Calculated properties

crystal	system	theory	remark	Gibbs energy of the sixth intermediate relative to the separated reactants (adduct, 25 °C) [kJ/mol]
aqueous Si–N bond cleavage in Si(NHSiH$_3$)$_2$F-NHSiH$_3$ (Si3N4 cluster model) by H2O with the assistance of H$_2$SO$_4$	associative route in 1 M pre-associated etchant with 3 extra explicit solvent waters	ωB97M-V/SMD//B3LYP-D4	this method missed its lab check	-1.6